{"formula": "MnSn2", "sg": "No. 70", "xc": "DFT-r2SCAN", "3d-projected electron count per Mn site in the occupied bands": 5.8, "occupied Mn 3d band centre relative to EF [eV]": -2.67, "5s-projected electron count per Sn site in the occupied bands": 1.6, "occupied Sn 5s band centre relative to EF [eV]": -7.10, "5p-projected electron count per Sn site in the occupied bands": 2.6, "occupied Sn 5p band centre relative to EF [eV]": -3.42}